Simulation summary

## Ni2SiO4 in Fd-3m, Hf substituting for Ni, 1 in 8
vdW-DF results
M_tot per cell: 12 μB
largest single-site spin moment (m_max): 1.525 μB

## yttrium monoaluminate perovskite, Ge dopant on an Al site (GeAl), 1-in-8 replacement
r²SCAN+rVV10 results
M_tot per cell: 1 μB
largest single-site spin moment (m_max): 0.308 μB

## 2H-barium nickel trioxide, As dopant on a Ni site (AsNi), 1-in-6 replacement
r²SCAN+rVV10 results
M_tot per cell: 1 μB
largest single-site spin moment (m_max): 0.475 μB

## α-trizinc divanadate, P dopant on a Zn site (P_Zn) (site 1 of 2), 1-in-6 replacement
DD-RSH-CAM results
M_tot per cell: 3 μB
largest single-site spin moment (m_max): 1.227 μB